DFT results

Calculations on the (111) surface of MgTi₃N in #221 with r2SCAN yield an E_vac − EF of 4.5 eV. Calculations on the (001) surface of PdInSn in Fmmm with r2SCAN yield an E_vac − EF of 4.2 eV. Calculations on the (120) surface of Sc3P in Pnma with r2SCAN yield an E_vac − EF of 3.1 eV. Calculations on the (21-30) surface of ThTa₃Ni₂ in #191 (no spin) with r2SCAN yield an E_vac − EF of 3.7 eV. Calculations on the (110) surface of Sc₆Al₂O in #225 with r²SCAN+rVV10 yield an E_vac − EF of 2.8 eV. With r2SCAN, we obtain for the (110) surface of PaHfN2 in P4/mmm an E_vac − EF of 2.1 eV. Calculations on the (201) surface of HoNi₄Al in #65 (no spin) with r2SCAN yield an E_vac − EF of 4.1 eV. In the lab, the (100) surface of HfC (Fm-3m) shows a work function of 3.26 eV (single crystal, (100) face, emitter tip, from Fowler-Nordheim slope and energy distribution, field emission). Calculations on the (100) surface of NaCl-type hafnium carbide with r²SCAN+rVV10 yield an E_vac − EF of 4.2 eV. Calculations on the (013) surface of NbW9 in P2/m with r2SCAN yield an E_vac − EF of 4.5 eV. Calculations on the (310) surface of Zr₂W₃Si in #212 with r2SCAN yield an E_vac − EF of 3.8 eV. Calculations on the (001) surface of TaNiB in #62 (no spin) with r2SCAN yield an E_vac − EF of 4.5 eV. With r2SCAN, we obtain for the (112) surface of Ir4Be3Si in I4/mmm an E_vac − EF of 4.8 eV.